Calculated properties

Crystal  Space group  System  Theory  Remark  Result
As substituting for Si at the coincidence interface of C54 TiSi2(001) with two sheets of graphene  -  substituting for Si 2.0 Å from the interface plane, one solute atom per 0.59 nm², matched at 1:4 surface cells, rotated by 0.1°, graphene strained by -2.8% and -3.4%, with a the shortest axis and c the longest  r2SCAN+rVV10  not checked against measurements; an idealized interface, with no sites tried inside the graphene  segregation energy from a substitutional site in bulk TiSi2 (negative if bound) -0.05 eV
AlN  P63mc  ordered alloy with Ca on 1 of 8 Al sites, wurtzite structure, neutral Al7CaN8 cell of symmetry Cm, in tension along [0001], other stresses relaxed  r2SCAN meta-GGA  not checked against measurements; the cell distorts with no load, and only one orientation of that was followed; earlier instabilities weren't tested  ideal tensile strength (first peak of the true stress) 30.3 GPa; engineering tensile strain at the peak stress 12.5 %; change in the ideal tensile strength from the pure host's -29.2 %
Si dangling bond (backed by three O) with added F near the interface of SiO2 on Si(110)  -  d_int = 4.3 Å (in a-SiO2, from interface #2)  r2SCAN meta-GGA  one site in one model; the site was built around H, so may be tight; a lower structure may be missing; not checked against measurements  binding energy (positive if bound) relative to a free F atom (charge 0 before and after) 7.04 eV; binding energy (positive if bound) relative to a free F atom (Fermi level at the VBM of Si) 6.50 eV; binding energy (positive if bound) relative to a free F atom (Fermi level at mid-gap of Si) 6.88 eV; binding energy (positive if bound) relative to a free F atom (Fermi level at the CBM of Si) 7.04 eV
polar-oriented GaN with Si3N4 overlayers  -  Si atom (bonded to 4 N at 1.74 to 1.91 Å; 4.0 Å from the defect's centre; 2.2 Å into the amorphous Si3N4 from the interface at the Ga face (0001) of GaN) at a Ga dangling bond (backed by three N) (charge +1; 1.1 Å into the GaN from the interface at the Ga face (0001) of GaN) in a stack  HSE06 hybrid DFT  one small model of the interface  intrinsic-atomic-orbital (IAO) charge of Si (ground state) 1.42 e